First-principles data

CHCCHO adsorbed on the Rh (100) facet by rev-vdW-DF2 (remark: this method missed its lab check) -> energy of adsorption (negative = exothermic) -4.06 eV, formation energy referenced to gas-phase CH4, H2O and H2 2.87 eV
H2 adsorbed on Mo(110) precovered with 3.6 PF3 per nm², 1.12 nm² cell by rev-vdW-DF2 (remark: this method missed its lab check on clean surfaces; it may split as it lands) -> energy of adsorption (negative = exothermic) -0.48 eV